| Formula | Space group | Method | D(E) averaged from about 0.2 eV below to about 0.2 eV above E<sub>F</sub> [states/eV per atom] | Spin polarization near the Fermi level [%] | Largest on-site spin moment [μB] |
|---|---|---|---|---|---|
| Mn2SbBi | P-6m2 | PW91 | 0.532 | 2.15 | 3.365 |